{"formula": "La2PdPtGe2N2", "sg": "No. 115", "xc": "DFT (PBEsol)", "enthalpy of formation [eV/atom]": -1.02}
{"formula": "CrSb2", "sg": "No. 34", "xc": "DFT-LDA", "DOS within ~0.4 eV of EF [states/eV per atom]": 0.503, "maximum atom-resolved spin moment [μB]": 2.236, "expt.": "CrSb2 (phase not stated): ordered moment 1.94 μB (for Cr, 4 K, neutron diffraction)"}